r2SCAN+rVV10 predicts that a rearranged configuration of a-Si$_{3}$N$_{4}$ with surface NH$_{2}$ and NH after F-for-NH$_{2}$ substitution at 0.9 nm⁻² (surface area of 1.16 nm² per cell) (remark: one patch of a glass that a learned potential made) has a highest occupied level of the slab's upper half (relative to vacuum) of -5.32 eV and a lowest unoccupied level of the slab's upper half (relative to vacuum) of -0.86 eV.
r2SCAN+rVV10 gives a rearranged form of fluorinated monoclinic HfO2(-111), with F (surface area of 1.31 nm² per cell) a highest occupied level of the slab's upper half (relative to vacuum) of -9.97 eV and a lowest unoccupied level of the slab's upper half (relative to vacuum) of -4.01 eV.